crystal	space group	system	method	remark	net spin moment [μ_B/atom]
beta-RbCrCl₃ (100) surface	C2/m, no. 12	18.0 Å film	AM05	not the ground state	0.8
TiCoRhAl	I4̄m2, no. 119	-	HSE06	-	0.2
BaCuCrS₃	P2₁/m, no. 11	-	r2SCAN	-	0.5
VRu₄Ge₃ (100) surface	I4/mmm, no. 139	10.6 Å film	r2SCAN	-	0.0
chromium thiophosphate	C2/m, no. 12	two-dimensional structure, 2 layers	LDA	-	0.5
Mn₆FeCo₅ (001) surface	Immm, no. 71	5.9 Å film	vdW-DF-C09	-	1.8
Ti₂NiAl₃	-	(101̄0)-cut slab, about 9 Å thick (on the ordered crystal's own axes), with Cu for the outermost Al	WC	-	0.2
Rh₂Co₃Ni	C2/m, no. 12	-	PBEsol	-	1.1